## BeZnTe₂ [#8], neutral zinc monovacancy (site 1 of 2), 32-atom supercell, elemental reference states
MACE-MPA-0 (machine-learned potential) results
defect formation energy: 1.83 eV

## Zr₄Sn₂CN [#164]
PBEsol results
average DOS within approximately ±0.2 eV of the Fermi level: 0.408 states/eV per atom
G_H: 82.51 GPa
aggregate Young's modulus Y (VRH): 208.3 GPa
c11: 235.9 GPa
c12: 86.59 GPa
c13: 104.2 GPa

## Fe₅Co₄Pd [#83], (101)-oriented surface, d_slab = 10.4 Å
r2SCAN+rVV10 results
vacuum work function: 4.21 eV

## CsPSSe₂ [#71], (110)-oriented surface, d_slab = 22.7 Å
HISS results
ionisation energy: 5.81 eV

## V₃RuNi₃Si₅ [#160], chromium incorporated on the vanadium sublattice (site 2 of 3), sublattice concentration 1/9
r2SCAN results
substitution energy E_sub: 0.73 eV

## Mg8CuAuO10 [P4/m]
PBEsol+DMFT results
highest long-lived on-site d-electron moment in the paramagnetic (PM) phase: 0.000 μB
maximum equal-time d-shell moment: 0.062 μB
quasiparticle mass renormalisation: 1.000

## V₃Zn₃Al [#176], (0001)-oriented surface, d_slab = 8.7 Å
PBEsol results
specific surface energy: 1.79 J/m²

## La2PtSn2 [C2/m], (010) surface, 9.3 Å film
r2SCAN results
average DOS within approximately ±0.2 eV of the Fermi level: 0.838 states/eV per atom